Calculated properties

At the r²SCAN+rVV10 level, an unsupported (111) nanosheet comprising 5 cationic layers of orthorhombic Pca21-HfO2 (polar c axis, 4 NH substituting for O per face in a 45 Å² surface cell) (remark: not checked against measurements) shows a mean bond length of N bound to 4 cations (inside the film) of 2.11 Å and a mean Bader charge of N bound to 4 cations (inside the film) of -1.67 e.
According to r²SCAN+rVV10, an unsupported (101) nanosheet comprising 8 cationic layers of orthorhombic Pca21-ZrO2 ([001] polar axis, NH groups replacing oxygen one for one, 3 per 37 Å² on each face, face polarity from the unrelaxed cut) (remark: not checked against measurements; the film left that phase as it relaxed, and what it became depends on the search) has a mean bond length of N bound to 4 cations (inside the film) of 2.16 Å and a mean Bader charge of N bound to 4 cations (inside the film) of -1.69 e.
At the r²SCAN+rVV10 level, an unsupported (100) nanosheet comprising 6 cationic layers of orthorhombic Pca21-Hf0.5Zr0.5O2 (P ∥ c, alt. Hf/Zr planes, O swapped for NH on both sides, 2 per side per 26 Å²) (remark: not checked against measurements) shows a mean cation–N bond length for 4-coordinate N on the negatively polarized surface of 2.17 Å, a mean Bader charge qB of nitrogen with 4 cation neighbours at the negatively polarised face of -1.68 e, a mean metal–NH2 distance for NH2 bonded to 2 metal atoms at the negative polar face of 2.32 Å, a mean net charge from Bader analysis of NH2 with 2 cation neighbours on the polarisation's negative face of -0.67 e, a mean cation–O bond length for 2-coordinate O on the negatively polarized surface of 2.02 Å and a mean Bader charge qB of oxygen with 2 cation neighbours at the negatively polarised face of -1.29 e.